Q: What does r2SCAN give for hexagonal AlGe₅ (P6₃/mmc)?
A: The crystallographic density Dx is 4.62 g cm⁻³, the energy above the lowest-energy combination of other phases is 268 meV atom⁻¹, the E_coh per atom is 3.56 eV per atom and the DOS(EF) is 0.42 per eV per atom.

Task: estimate the r2SCAN result for hexagonal CoMn₃Hf₂ (P6₃/mmc) (remark: the magnetic order is undecided).
Answer: maximum local magnetic moment 3.04 μB, spontaneous magnetization 1.04 T, unsigned degree of spin polarisation at EF 19 % and energy by which FM order is favored over the best competing order 1 meV per magnetic atom

Task: estimate the HSE06 result for CaTcO3 (Pnma).
Answer: maximum local magnetic moment 1.63 μB, spontaneous magnetization 0.00 T and energy by which FM order is favored over the best competing order -198 meV per magnetic atom

Task: estimate the r2SCAN result for rhombohedral IrNi₂LiO₆ (R3).
Answer: maximum local magnetic moment 1.24 μB, spontaneous magnetization 0.00 T and unsigned degree of spin polarisation at EF 100 %